Simulation summary

SnGeS2TeSe, isolated sheet by rev-vdW-DF2 (remark: doubtful: it includes the strain energy of another functional's geometry) → energy of mixing from SnGeS2Se2 and SnGeS2Te2 as such sheets 19.34 meV/atom
Sn2Ge2S4TeSe3, isolated sheet by PBEsol (remark: doubtful: it includes the strain energy of another functional's geometry) → energy of mixing from SnGeS2Se2 and SnGeS2Te2 as such sheets -2.992 meV/atom